Calculated properties

shorted parallel-plate capacitor made of (0001)-oriented WZ Al<sub>0.67</sub>Sc<sub>0.33</sub>N and (111)-oriented, titanium-terminated TiN electrodes, 8 cation planes thick, ordered alloy with zigzag chains of the rarer cation, rock-salt TiN strained to fit the film, abrupt single-domain model, polarized from bottom to top, with one N vacancy in the layer of cation plane 4 from the bottom, one per 55 Å², neutral cell by r2SCAN+rVV10 (remark: not checked against measurements; the electrode is strained by up to 5.6%) -> vacancy formation energy (relative to N2 at 0 K, uncorrected) 4.97 eV, number of electrons that the defect gives the bottom electrode's own atoms (Bader) 0.22, number of electrons that the defect gives the top electrode's own atoms (Bader) -0.01
wurtzite AlN(0001) film sandwiched between two W(110) electrodes under short-circuit boundary conditions, 8 cation planes thick, bcc W strained to fit the film, abrupt single-domain model, polarized from bottom to top, with one N vacancy in the outermost layer at the top interface, one per 42 Å², neutral cell by PBEsol with a finer k-mesh on r2SCAN+rVV10 geometries (remark: not checked against measurements) -> vacancy formation energy (relative to N2 at 0 K, uncorrected) 3.41 eV
wurtzite Al<sub>0.67</sub>Sc<sub>0.33</sub>N(0001) film sandwiched between two Pt(111) electrodes under short-circuit boundary conditions, 8 cation planes thick, ordered alloy with zigzag chains of the rarer cation, fcc Pt strained to fit the film, abrupt single-domain model, polarized from bottom to top, with one N vacancy in the layer of cation plane 6 from the bottom, one per 55 Å², neutral cell by PBEsol with a finer k-mesh on r2SCAN+rVV10 geometries (remark: not checked against measurements) -> vacancy formation energy (relative to N2 at 0 K, uncorrected) 3.56 eV
Rh(111)/Pca2_1-Hf<sub>0.5</sub>Zr<sub>0.5</sub>O<sub>2</sub>(111)/Rh(111) junction in short circuit, 6 cation planes thick, ordered alloy, fcc Rh strained to fit the film, abrupt single-domain model, polarization counted from cubic fluorite, polarized from bottom to top, with one O vacancy just above cation plane 4 from the bottom (by its place in the cubic fluorite), on a site that is threefold in the bulk, one per 45 Å², neutral cell by PBEsol with a finer k-mesh on r2SCAN+rVV10 geometries (remark: not checked against measurements; includes a local reversal of the film's polarization; the defect may be spread over several sites; includes a change in the film far from the defect; includes a slide or shear of the stack; includes the electrode's rearranging) -> vacancy formation energy (relative to O2 at 0 K, uncorrected) 4.47 eV
a shorted capacitor of wurtzite AlN (0001) between Al(111) electrodes, 8 cation planes thick, fcc Al strained to fit the film, abrupt single-domain model, polarized from bottom to top, with one N vacancy in the outermost layer at the bottom interface, one per 58 Å², neutral cell by LDA on r2SCAN+rVV10 geometries (remark: not checked against measurements; an electrode reconstructed) -> vacancy formation energy (relative to N2 at 0 K, uncorrected) 4.12 eV
wurtzite Al<sub>0.67</sub>Sc<sub>0.33</sub>N(0001) film sandwiched between two Al(111) electrodes under short-circuit boundary conditions, 8 cation planes thick, ordered alloy with zigzag chains of the rarer cation, fcc Al strained to fit the film, abrupt single-domain model, polarized from bottom to top, with one N vacancy in the layer of cation plane 3 from the bottom, one per 55 Å², neutral cell by RPBE on r2SCAN+rVV10 geometries (remark: not checked against measurements; an electrode reconstructed) -> vacancy formation energy (relative to N2 at 0 K, uncorrected) 3.69 eV